Computed values

a-SiO$_{2}$ surface, OH coverage 4.1 nm⁻², reaction O-H* + (O)2TaCl3* → (O)3TaCl2* + HCl (later ligand exchange; following O-H* + TaCl5 → O-TaCl4* + HCl and then O-H* + O-TaCl4* → (O)2TaCl3* + HCl; the grafted Ta is bonded to two O of the surface), 1.45 nm² surface cell by rev-vdW-DF2//r²SCAN+rVV10 (remark: r2SCAN+rVV10 missed its lab check on barriers; may be largely strain; one patch of a glass that a learned potential made) → activation energy E$_{a}$ 1.04 eV, activation energy of the reverse reaction starting from the adsorbed products 0.50 eV
amorphous oxide with a metal composition of In:Ga:Zn = 1:2:1, O atom (bonded to 3 Ga at 1.86 to 2.03 Å), defect-free, melt-quenched sample 3 by r²SCAN with semicore states (remark: such values missed their lab check; a learned potential made the glass) → ¹⁷O C_Q 5.74 MHz
2H-WSe$_{2}$, Al interstitial by DD-RSH-CAM + a hydrogenic model with r²SCAN's band mass (remark: a lower state may be missing; this method missed its lab check) → (0/+) level relative to the valence band maximum 1.45 eV, (0/+) level's depth below the conduction band minimum 0.06 eV
fluorinated monoclinic HfO2(-111), with 18.3 F per nm², ligand transfer F* + BCl3 → Cl* + BFCl2, which hands Cl to a top Hf atom (originally bonded to 5 F and 3 O; already with 2 Cl in place of as many F; already 2.8 Å from its original site), 1.31 nm² cell by ωB97M-V//r²SCAN+rVV10 (remark: r2SCAN+rVV10 missed its lab check on barriers; a higher saddle may lie on the way; other bonds change too; the saddle covers only part of the step; the starting surface has a lower form; the surface is metastable, as it has a lower form) → E$_{a}$,rev (from the adsorbed products) 0.81 eV